## amorphous HfO2 with 6.7 OH/nm², reaction C5H7O2* + H2O → Hacac + OH* at a full inhibitor layer of acetylacetone (enol) (bound by Hacac + OH* → C5H7O2* + H2O; 3.3 per nm²), 1.19 nm² cell
r2SCAN+rVV10 results
remark: this method missed its lab check on layers' densities and losses; one patch of a glass that a learned potential made
overall reaction energy, separated reactants to separated products: 0.71 eV